Task: estimate the PBEsol result for Al7P4As3 in R3m.
Answer: mean electron mass 0.32 m_e

Task: estimate the PBEsol result for RbAlPH in P63mc (+1.5% biaxial strain in the (0001) plane).
Answer: lowest optical phonon at the zone centre (negative if imaginary) 62.42 cm⁻¹

Q: What does rSCAN give for PdBaGeSi₂ in I4mm, #107?
A: The density of states within about 0.2 eV of the Fermi level is 0.338 states/eV per atom.

Q: What does r2SCAN give for GaZn₂Ti₃ in P4/mmm, #123 (ε_biax = +1.5% in the (001) plane, all other strains zero)?
A: The lowest optical phonon at the zone centre (negative if imaginary) is 103.6 cm⁻¹.

Task: estimate the r2SCAN result for HfZrO in P3m1.
Answer: density of states within about 0.2 eV of the Fermi level 0.247 states/eV per atom, mean Fermi velocity 6.202 10⁵ m/s, Drude plasma energy (mean over directions) 4.229 eV, Drude plasma energy (in the basal plane) 3.528 eV, Drude plasma energy (along c) 5.362 eV and resistivity times mean free path, ρλ (mean over directions) 18.69 10⁻¹⁶ Ω m²

Task: estimate the CAM-B3LYP result for BiHBr₂ in P6₃/mmc, #194 (same cell size and shape as YHBr₂).
Answer: computed smallest direct gap 3.867 eV

Task: estimate the PBEsol result for ordered Hg₀.₂Cd₀.₈Se₀.₂Te₀.₈ in R3m, #160 ((0001) in-plane biaxial strain of +0.75%).
Answer: energy relative to the unstrained cell 0.854 meV/atom and mean in-plane stress, positive in tension 0.549 GPa

Task: estimate the PET-OMAD-S (machine-learned potential) result for AgLa₂Si in Fm-3m, #225.
Answer: longitudinal speed of sound in a polycrystal 3.386 km/s, transverse speed of sound in a polycrystal 1.277 km/s and elastic Debye temperature 147.1 K